Q: What does r2SCAN give for a Zn atom (bonded to 4 O at 1.86 to 2.11 Å) in InGaZnO4 in the amorphous phase (pristine, quenched model 7) (remark: such values missed their lab check; a learned potential made the glass)?
A: The quadrupole coupling C_Q of ⁶⁷Zn is -28.8 MHz and the field-gradient asymmetry η is 0.78.

Q: What does LAK on r2SCAN geometries give for a Zn atom (bonded to 4 O; 3.84 Å from the defect) at an O vacancy holding two H (charge 0; as two H on metals; the missing O was bonded to 1 Ga and 3 Zn; nearest metals Ga at 1.9 Å, Zn at 2.0 Å, Zn at 2.0 Å, Zn at 2.3 Å and Ga at 3.4 Å) in amorphous oxide with a metal composition of In:Ga:Zn = 1:3:6 (remark: such values missed their lab check; a learned potential made the glass; the sign means little, as η is near 1)?
A: The quadrupole coupling C_Q of ⁶⁷Zn is 22.1 MHz.

Task: estimate the r2SCAN result for a Zn atom (bonded to 4 O; 3.23 Å from the defect) at an O vacancy holding two H (charge 0; as two H on metals; the missing O was bonded to 2 Ga and 1 Zn; nearest metals Zn at 1.9 Å, Ga at 1.9 Å, Ga at 2.1 Å, Ga at 3.0 Å and Ga at 3.1 Å) in amorphous oxide with a metal composition of In:Ga:Zn = 1:1:4 (remark: such values missed their lab check; a learned potential made the glass; includes a lasting rearrangement of the glass).
Answer: quadrupole coupling C_Q of ⁶⁷Zn 26.3 MHz and field-gradient asymmetry η 0.72

Q: What does r2SCAN give for a Zn atom (bonded to 4 O; 2.59 Å from the defect) at an O vacancy holding one H (charge -1; as H on metal; the missing O was bonded to 1 In and 3 Zn; nearest metals In at 1.4 Å, Zn at 1.8 Å, Zn at 2.1 Å, Zn at 2.7 Å and Zn at 3.3 Å) in amorphous In-Zn-O with In:Zn = 1:3 (remark: such values missed their lab check; a learned potential made the glass; it may ionize in a larger cell; metals trap two of the electrons, and in HSE06 such forms are almost never as stable as charge +1; the sign means little, as η is near 1)?
A: The quadrupole coupling C_Q of ⁶⁷Zn is 22.9 MHz and the field-gradient asymmetry η is 0.98.

Task: estimate the LAK on r2SCAN geometries result for a Zn atom (bonded to 4 O at 1.92 to 2.20 Å) in amorphous oxide with a metal composition of In:Ga:Zn = 1:3:2 (pristine, quenched model 1) (remark: such values missed their lab check; a learned potential made the glass).
Answer: quadrupole coupling C_Q of ⁶⁷Zn 28.0 MHz

Q: What does r2SCAN give for a Zn atom (bonded to 4 O; to 5 O without the defect; 3.99 Å from the defect) at an O vacancy holding one H (charge -1; as H on metal; the missing O was bonded to 2 In and 2 Zn; nearest metals Zn at 1.6 Å, In at 1.9 Å, Zn at 2.3 Å, In at 2.8 Å and Zn at 3.5 Å) in amorphous oxide with a metal composition of In:Ga:Zn = 1:1:2 (remark: such values missed their lab check; a learned potential made the glass; metals trap two of the electrons, and in HSE06 such forms are almost never as stable as charge +1; the sign means little, as η is near 1)?
A: The quadrupole coupling C_Q of ⁶⁷Zn is 11.1 MHz and the field-gradient asymmetry η is 0.96.